DFT results

Calculations on the band of the O-H stretch of weakly hydrogen-bonded OH bonded to Si (one mode per cell) at the reacting site before the step O-Ru(C5H5)* + H2O → O-Ru(OH)* + CpH (earlier: RuCp2 binds at O-H and loses Cp as CpH) on OH-terminated α-cristobalite SiO$_2$(101) with 4.9 single Si-OH groups per nm² (in-plane cell area of 1.6 nm²) with r2SCAN+rVV10 yield an average length of the bonds undergoing the stretching vibration of 0.969 Å, a Cartesian interatomic force constant along the bond of 46.7 eV/Å² and a H-bond length d(H···O) of 2.22 Å.